DFT results

Within r²SCAN, Ge substituting for Mn in Ac2MnNiO6 [C2/m] (1 in 4) is found to have a cell spin magnetic moment of 17 Bohr magnetons and a largest single-site spin moment (m<sub>max</sub>) of 2.797 Bohr magnetons.